At the DFT (PBEsol) level, hexagonal NbMoSi [P-62m] shows a frequency of the lowest Γ-point optical mode (negative values denote imaginary frequencies) of 125.7 cm^-1, a phonon resistivity ρ_ph perpendicular to c at T = 300 K of 92.28 μΩ·cm, a phonon-induced electrical resistivity in the c direction at 300 K of 41.03 μΩ·cm, a λ_e-ph of 0.321 and an electron mean free path at 300 K of 4.479 nm. According to DFT (PBEsol), HfZrO4 [I-4m2] (+0.75% biaxial strain in the (001) plane) has a frequency of the lowest Γ-point optical mode (negative values denote imaginary frequencies) of 129.2 cm^-1, a Tr(κ_L)/3 at 300 K of 15.63 W m-1 K-1, a lattice thermal conductivity κ_⊥ (normal to c) at 300 K of 19.48 W m-1 K-1, a c-axis component of the lattice thermal conductivity tensor at 300 K of 7.946 W m-1 K-1 and a directionally averaged lattice thermal conductivity at 300 K without isotope scattering of 15.76 W m-1 K-1. At the DFT (r2SCAN) level, tetragonal HfZrRuZn [I4/mmm] shows a frequency of the lowest Γ-point optical mode (negative values denote imaginary frequencies) of 94.14 cm^-1. According to PET-OMat-S (machine-learned potential), monoclinic In5PN2Sb2 [C2/m] has a frequency of the lowest Γ-point optical mode (negative values denote imaginary frequencies) of -58.07 cm^-1. According to DFT (r2SCAN), In2BP3 [I-4m2] (-3% uniaxial strain along [001]) has a frequency of the lowest Γ-point optical mode (negative values denote imaginary frequencies) of 56.62 cm^-1, a Tr(κ_L)/3 at 300 K of 10.56 W m-1 K-1, a lattice thermal conductivity κ_⊥ (normal to c) at 300 K of 11.28 W m-1 K-1 and a directionally averaged lattice thermal conductivity at 300 K without isotope scattering of 10.60 W m-1 K-1. According to r²SCAN+rVV10, hexagonal BN [P-6m2] has a frequency of the lowest Γ-point optical mode (negative values denote imaginary frequencies) of 57.65 cm^-1. At the PET-OMat-S (machine-learned potential) level, Ag2ZnPbTe4 [I-42m] (at 3 GPa) shows a frequency of the lowest Γ-point optical mode (negative values denote imaginary frequencies) of 24.58 cm^-1. According to PET-OMat-S (machine-learned potential), CoPt3 [Pm-3m] (-1.5% biaxial strain in the (001) plane) has a frequency of the lowest Γ-point optical mode (negative values denote imaginary frequencies) of 100.8 cm^-1. At the DFT (PBEsol) level, rhombohedral BaScB2O6 [R-3] shows a frequency of the lowest Γ-point optical mode (negative values denote imaginary frequencies) of 59.13 cm^-1. According to MACE-MPA-0 (machine-learned potential), BaIn2 [Imma] (+1.5% biaxial strain in the (001) plane, other dimensions held) has a frequency of the lowest Γ-point optical mode (negative values denote imaginary frequencies) of 49.80 cm^-1. According to PET-OMat-S (machine-learned potential), cubic BAs (under biaxial strain of +1% in the (110) plane) has a frequency of the lowest Γ-point optical mode (negative values denote imaginary frequencies) of 670.6 cm^-1, a Tr(κ_L)/3 at 300 K of 1010 W m-1 K-1 and a directionally averaged lattice thermal conductivity at 300 K without isotope scattering of 1145 W m-1 K-1. Experimentally, BAs (zincblende, F-43m) has a thermal conductivity of 1000 W/(m K) (single crystal, grown by CVT with NH4I). At the DFT-LDA level, tetragonal RbMgBi [P4/nmm] (under biaxial strain of -2.25% in the (110) plane, other dimensions fixed) shows a frequency of the lowest Γ-point optical mode (negative values denote imaginary frequencies) of 52.32 cm^-1.